Computed values

Within r²SCAN, an O atom (bonded to 2 In and 1 Ga; 2.93 Å from the defect) at interstitial H (charge +1; as a hydroxyl; nearest metals In at 2.6 Å, In at 2.6 Å, In at 3.0 Å, Ga at 3.2 Å and In at 3.8 Å) in amorphous In-Ga-Zn-O (In:Ga:Zn = 3:1:1) (remark: such values missed their lab check; a learned potential made the glass) is found to have a nuclear quadrupole coupling constant C_Q of ¹⁷O of 5.91 MHz and a quadrupolar asymmetry of 0.26.